Co5Sn7 (space group I4mm) by r²SCAN -> volume per atom 17.7 Å3/atom
Bi4O7 (space group P-1), (-112) surface by HSE06, as a correction to r²SCAN+rVV10 -> HSE06 ionization potential 6.60 eV, HSE06 electron affinity 4.23 eV